Calculated properties

## CuIn2SeS3 (P1)
r²SCAN results
normalized volume derivative of the magnetic moment, (V/M)(dM/dV): 1.59
bulk modulus −V(∂P/∂V): 36.5 GPa

## NbCrB4 (P6/mmm)
r²SCAN results
normalized volume derivative of the magnetic moment, (V/M)(dM/dV): 1.45
bulk modulus −V(∂P/∂V): 245 GPa

## Mn4Cu3O12 (Im-3, #204)
r2SCAN+U results
normalized volume derivative of the magnetic moment, (V/M)(dM/dV): 0.80
bulk modulus −V(∂P/∂V): 215 GPa

## Mn4Cu3BaO12 (Im-3, #204)
r2SCAN+U results
normalized volume derivative of the magnetic moment, (V/M)(dM/dV): 0.72
bulk modulus −V(∂P/∂V): 190 GPa